Calculated properties

Task: estimate the r²SCAN result for a sheet of Mo2WSe3Te3.
Answer: frequency of the highest optical mode at Γ in the computed cell 317.3 1/cm

Task: estimate the PW91 result for MoWO6 in P4mm.
Answer: frequency of the highest optical mode at Γ in the computed cell 985.1 1/cm

Task: estimate the MACE-MPA-0 (machine-learned potential) result for tetragonal Cd₂SeS in P4̄m2.
Answer: frequency of the highest optical mode at Γ in the computed cell 243.3 1/cm and energy of mixing ΔE_mix (reference states: CdSe and CdS, both in space group F4̄3m) 4.602 meV/atom

Q: What does PBE+D3(BJ) give for hexagonal CsRbMg₂Cl₆ in P6̄m2 (remark: doubtful)?
A: The frequency of the highest optical mode at Γ in the computed cell is 374.4 1/cm.

Task: estimate the PBEsol result for cubic NaLi₃H₄ in Pm3̄m.
Answer: frequency of the highest optical mode at Γ in the computed cell 1139 1/cm and energy of mixing ΔE_mix (reference states: NaH and LiH, both in space group Fm3̄m) 53.26 meV/atom

Q: What does PBEsol give for AlInGa2P4 in I-42m?
A: The frequency of the highest optical mode at Γ in the computed cell is 444.9 1/cm and the energy of mixing ΔE_mix (reference states: InGaP₂ and AlGaP₂, both in space group P4̄m2) is -1.852 meV/atom.

Q: What does Stillinger-Weber (force field) give for Zn3CdTe4 in P-43m?
A: The frequency of the highest optical mode at Γ in the computed cell is 271.6 1/cm and the energy of mixing ΔE_mix (reference states: CdTe and ZnTe, both in space group F4̄3m) is 6.916 meV/atom.

Q: What does PBE give for cubic RbCdF₃ in Pm3̄m?
A: The frequency of the highest optical mode at Γ in the computed cell is 468.2 1/cm.